## Co2IrPd in R-3m, no. 166
r2SCAN results
computed band gap with spin-orbit coupling: 0.00 eV

## Cr2MnFeN in P4/mmm, no. 123
r2SCAN results
colour CIELAB (L*): 77
colour CIELAB (a*): -3
colour CIELAB (b*): 2
colour CIELAB (C*): 3

## C4H9NO3 in P2_12_12_1, no. 19
HSE06 results
computed band gap: 7.00 eV

## Ti4C2S in Cmcm
r2SCAN results
elastic constant (C11): 370 GPa
elastic constant (C12): 113 GPa
elastic constant (C13): 105 GPa
elastic constant (C22): 281 GPa
elastic constant (C23): 146 GPa
elastic constant (C33): 315 GPa